Task: estimate the transition-state theory on r2SCAN+rVV10 result for the reaction Ru(tmm)(CO)3 → Ru(tmm)(CO)2* + CO* (Ru(tmm)(CO)3 = tricarbonyl(trimethylenemethane)ruthenium) at a full inhibitor layer of 1,3-dimethylimidazol-2-ylidene (bound by IMe → C5H7N2* + ½ H2; 3.4 per nm²), less one molecule per cell, on bare (111) face of copper (10 Pa gas pressure, 1.48 nm² cell) (remark: not checked against measurements; the inhibitors move aside, over an unknown barrier; with estimated vibrations).
Answer: log10 of the prefactor of the reaction from the adsorbed state in s⁻¹ (250 °C) 12.6, log10 of the rate constant of the reaction from the adsorbed state in s⁻¹ (250 °C) 6.5, log10 of the reverse rate constant in s⁻¹ (250 °C) 6.8 and log10 of the forward rate per site in s⁻¹, ignoring the reverse reaction (250 °C) -2.4

Task: estimate the HSE06-D3(BJ)//r2SCAN+rVV10 result for the reaction Hf(NMe2)4 → HfC8H24N4(H)* (in which the surface's O-H bond parts, with what it took from the surface in brackets; Hf(NMe2)4 = tetrakis(dimethylamido)hafnium) at a full inhibitor layer of benzoic acid (bound by PhCOOH + OH* → C7H5O2* + H2O; 5.0 per nm²), less one molecule per cell, on amorphous HfO2 with 6.7 OH per nm² (1.19 nm² cell) (remark: not checked against measurements; one patch of a glass that a learned potential made).
Answer: reaction energy (from the separated reactants to the adsorbed products) -0.18 eV

Task: estimate the transition-state theory on rev-vdW-DF2//r2SCAN+rVV10 result for tricarbonyl(trimethylenemethane)ruthenium adsorbed on a full inhibitor layer of pentanenitrile (bound by BuCN → C5H8N* + ½ H2; 2.8 per nm²) on clean (100) surface of TiN (supercell area of 1.78 nm²) (remark: not checked against measurements; its electronic state is in doubt; with estimated vibrations).
Answer: Arrhenius activation energy of molecular desorption (250 °C) 0.69 eV, log10 of the rate constant of molecular desorption in s⁻¹ (150 °C) 11.1 and log10 of the rate constant of molecular desorption in s⁻¹ (250 °C) 12.7

Q: What does transition-state theory on HSE06-D3(BJ)//r2SCAN+rVV10 give for the reaction C4H11O2Si* + H2O → C4H12O3Si + H* at a full inhibitor layer of butyltrihydroxysilane (bound by Si(nBu)(OH)3 + H* → SiC4H11O2* + H2O; 2.8 per nm²) on amorphous SiO2 with 4.1 OH per nm² (1.45 nm² cell, gas at 10 Pa) (remark: r2SCAN+rVV10 missed its lab check on layers' densities and losses; one patch of a glass that a learned potential made; the slab has a lower form)?
A: The log10 of the net rate per site in s⁻¹, ignoring competing reactions (150 °C) is -12.0, the log10 of the net rate per site in s⁻¹, ignoring competing reactions (250 °C) is -9.7, the log10 of the net rate per site in s⁻¹, ignoring competing reactions (350 °C) is -8.2 and the log10 of the net rate per site in s⁻¹, ignoring competing reactions (450 °C) is -7.1.

Task: estimate the r2SCAN+rVV10 result for bis(2,4-dimethylpentadienyl)ruthenium adsorbed on bare (111) face of platinum (supercell area of 1.07 nm²) (remark: its electronic state is in doubt; the adsorbed molecule has a nearly broken bond).
Answer: molecular adsorption energy (negative if bound) -3.07 eV

Q: What does RPBE//r2SCAN+rVV10 give for MoO2Br2 adsorbed on uncovered cubic TaN(100) in a distorted form (supercell area of 1.54 nm²) (remark: not checked against measurements; its electronic state is in doubt; the ideal slab's distortion is peculiar to this cell)?
A: The molecular adsorption energy (negative if bound) is -3.98 eV.

Task: estimate the transition-state theory on rev-vdW-DF2//r2SCAN+rVV10 result for the reaction O-H* + Ru(acac)2(CO)2 → O-Ru(acac)(CO)2* + Hacac (Ru(acac)2(CO)2 = bis(acetylacetonato)dicarbonylruthenium) on amorphous Al2O3 with 7.2×10¹⁴ OH/cm² (10 Pa gas pressure, 2.22 nm² cell) (remark: this method missed its lab check on sticking probabilities; one patch of a glass that a learned potential made; the slab has a lower form).
Answer: log10 of the net rate per site in s⁻¹, ignoring competing reactions (150 °C) -9.5, log10 of the net rate per site in s⁻¹, ignoring competing reactions (250 °C) -7.7, log10 of the net rate per site in s⁻¹, ignoring competing reactions (350 °C) -6.9 and log10 of the net rate per site in s⁻¹, ignoring competing reactions (450 °C) -6.3

Task: estimate the transition-state theory on rev-vdW-DF2//r2SCAN+rVV10 result for the reaction [C4H9Si]H* + HfCl4 → [C4H9Si]HfCl3* + HCl at a full inhibitor layer of butylsilane (bound by SiH3(nBu) → SiC4H10* + H2; 6.3 per nm²), less one molecule per cell, on bare (0001) face of ruthenium (10 Pa gas pressure, 1.57 nm² cell) (remark: not checked against measurements; from a constrained structure, not a true saddle; other bonds change too; the reference layer relaxed to a lower form; the separated products may be too high; the top may be a constrained point on the way into the layer; with estimated vibrations).
Answer: log10 of the net rate per site in s⁻¹, ignoring competing reactions (150 °C) -32.3, log10 of the net rate per site in s⁻¹, ignoring competing reactions (250 °C) -26.2 and log10 of the net rate per site in s⁻¹, ignoring competing reactions (350 °C) -22.0